Simulation summary

r2SCAN+rVV10 with HSE06 band edges gives R3m ZrCl2(0001) on Pm-3m CsPbBr3(100), fit 2 a valence-band offset (ZrCl2 minus CsPbBr3) of 0.364 eV and a conduction-band offset (ZrCl2 minus CsPbBr3) of 0.710 eV.

r2SCAN+rVV10 with HSE06 band edges predicts that the ZrS2(0001)/cubic GeTe(111) heterojunction has a valence-band offset (ZrS2 minus GeTe) of -1.61 eV and a conduction-band offset (ZrS2 minus GeTe) of -0.221 eV.

r2SCAN+rVV10 with HSE06 band edges gives the PtF4(100)/Sb2Te3(0001) heterojunction a valence-band offset (PtF4 minus Sb2Te3) of -2.23 eV and a conduction-band offset (PtF4 minus Sb2Te3) of 0.862 eV.

r2SCAN+rVV10 with HSE06 band edges gives the InS(100)/HfSe3(101) heterojunction, lattice match 2 a valence-band offset (InS minus HfSe3) of -1.15 eV and a conduction-band offset (InS minus HfSe3) of -0.0871 eV.